First-principles data

| compound | symmetry | method | formation enthalpy [eV/atom] |
|---|---|---|---|
| tetragonal Y<sub>2</sub>ScZn<sub>3</sub> | P4/mmm | DFT-PBEsol | -0.36 |